Computed values

* ordered In0.5Al0.5Sb [P3m1], +1.8% shear strain between [11-20] and [0001]: HSE06@PBE calculated smallest direct gap 1.074 eV
* Ta2SnMgO8 [Amm2], +0.5% biaxial strain in the (010) plane: r2SCAN0 calculated band gap 4.7 eV